Simulation summary

r²SCAN gives an unsupported (110) film with a thickness of 1.3 nm, made of scandium trialuminide in Pm3̄m (9 atomic planes, Al termination on each side, ordered N adsorption on the top surface at 4.2 atoms nm⁻²) a height of N above the film's highest atom of 0.26 Å, a shortest distance from adsorbed N to Al of 1.76 Å and a shortest distance from adsorbed N to Sc of 2.19 Å.